First-principles data

Crystal; Symmetry; System; Functional; Result
monoclinic Cl4S; C2/m; -; r2SCAN+D4; formation energy -0.27 eV atom⁻¹
hexagonal Ga2Hf3NiSc3; P-62m; -; DFT-PBE; volume 19.9 Å^3/atom
Co2TiGe; Fm-3m; transition: Curie; DFT-PBE; "magnetic disordering energy 59 meV per spin; fraction of the local moment magnitude retained in the spin-disordered state 65 %; pressure change on spin disordering -1.0 GPa"
LiBiF4; I41/a; gap: HSE06, wavelength: 589, thickness: 500; r2SCAN with independent particles and HSE06's gap, at long wavelengths; "n(0) (IPA) 1.69; Δn(ω→0) in the IPA 0.021"